Simulation summary

1. CdZn$_{4}$Se$_{4}$Te [No. 119], (100) slab, 6.2 Å thick layer: HSE06 electron affinity 3.51 eV
2. SrV$_{2}$O$_{6}$ [No. 15], (001) slab, 8.4 Å thick layer: vdW-DF2 electron affinity 4.27 eV
3. In$_{4}$GaP$_{3}$As$_{2}$ [No. 44], (100) slab, 8.3 Å thick layer: HSE06 electron affinity 3.67 eV
4. SrCaZn$_{2}$Sn$_{2}$ [No. 156], (11-20) slab, 9.3 Å thick layer: TASK electron affinity 2.78 eV
5. MgZnO2 [P-4m2], (100) surface, 4.9 Å film: PBEsol+D3(BJ) electron affinity 3.55 eV
6. TiSi$_{2}$C$_{3}$ [No. 156], (11-20) slab, 7.8 Å thick layer: LDA electron affinity 4.16 eV
7. ZrBrCl, neutral Br-on-Cl antisite in a sheet, 36-atom cell: PBEsol electron affinity 3.88 eV
8. VOF$_{2}$ [No. 44], free-standing 2D crystal, 3-layer-thick film: HSE06+D3 electron affinity 5.35 eV
9. SiAs, point defect V$_{Si}^{0}$ (site 2 of 3) in a sheet, 36 atoms per supercell: r2SCAN electron affinity 4.72 eV
10. Bi$_{2}$SSeI$_{2}$, point defect Br$_{I}$ (site 2 of 2) in a sheet, site fraction 1/12: HISS (remark: doubtful) electron affinity 4.47 eV
11. MnO$_{2}$ [No. 227], (001) slab, 4.0 Å thick layer: r2SCAN (remark: not the ground state) electron affinity 5.46 eV; vs observed: MnO2 (β, P42/mnm): electron affinity = 5.29 eV (pyrolytic, n-type, high vacuum after heat treatment)
12. SnGeSe$_{4}$, free-standing 2D crystal: PBEsol electron affinity 5.48 eV
13. BeZnS$_{2}$, film with its surfaces parallel to the (010) planes, approximately 12 Å in thickness, {10-10}-oriented in the parent hexagonal frame, selenium in place of the outermost sulfur: HSEsol electron affinity 2.63 eV
14. Mg2ZnN2 [C2/m], (100) surface, 13.9 Å film: HSE06 electron affinity 3.26 eV
15. CoSb$_{2}$F$_{12}$ [No. 2], free-standing 2D crystal, 2-layer-thick film: HSE06 electron affinity 5.50 eV
16. CsZnAs [No. 187], (11-20) slab, 4.2 Å thick layer: HSE06 electron affinity 1.38 eV